Task: estimate the G0W0@ωB97X-D3(BJ)//ωB97X-D3(BJ) result for gaseous CCl2I2 (name: dichlorodiiodomethane) (remark: not checked against measurements).
Answer: electron binding energy of occupied level 11, numbered downward from the highest with degenerate levels taken together 22.0 eV, electron binding energy of occupied level 12, numbered downward from the highest with degenerate levels taken together 23.1 eV, electron binding energy of occupied level 13, numbered downward from the highest with degenerate levels taken together 25.9 eV and electron binding energy of occupied level 14, numbered downward from the highest with degenerate levels taken together 28.3 eV

Task: estimate the G0W0@ωB97X-D3(BJ)//ωB97X-D3(BJ) result for gaseous BCl2(NCO) (name: dichloro(isocyanato)borane) (remark: not checked against measurements).
Answer: electron binding energy of occupied level 11, numbered downward from the highest with degenerate levels taken together 21.1 eV, electron binding energy of occupied level 12, numbered downward from the highest with degenerate levels taken together 25.8 eV, electron binding energy of occupied level 13, numbered downward from the highest with degenerate levels taken together 26.7 eV, electron binding energy of occupied level 14, numbered downward from the highest with degenerate levels taken together 30.1 eV and electron binding energy of occupied level 15, numbered downward from the highest with degenerate levels taken together 35.1 eV